dimerized Si(100)-(2×1) with one terminal Si-F bond per dimer atom, etch step (*O)2(*SiF)SiF + HF(g) → (*O)(*SiF)SiF2 + *OH (HF breaking the Si-O back bond; O inserted in two of its back bonds), 1.18 nm² cell
functional: HSE06-D3(BJ)//r²SCAN+rVV10 with a CCSD(T) cluster correction
remark: r2SCAN+rVV10 missed its lab check on barriers
activation barrier (from the adsorbed state): 1.02 eV
transition-state energy (relative to the separated reactants): 0.79 eV
reverse barrier: 1.18 eV
overall barrier (largest rise from any state to a later one): 1.02 eV

α-cristobalite SiO2(101) with 4.9 single silanols per nm², reaction O-HfCl3* + H2O → O-HfCl2(OH)* + HCl (co-reactant's ligand exchange; following O-H* + HfCl4 → O-HfCl3* + HCl; the grafted Hf is bonded to one O and one OH of the surface), 1.63 nm² cell
functional: rev-vdW-DF2//r²SCAN+rVV10
remark: r2SCAN+rVV10 missed its lab check on barriers
activation barrier (from the adsorbed state): 0.95 eV
transition-state energy (relative to the separated reactants): 0.02 eV
reverse barrier (from the adsorbed products): 0.00 eV
overall barrier (largest rise from any state to a later one, desorption included): 1.16 eV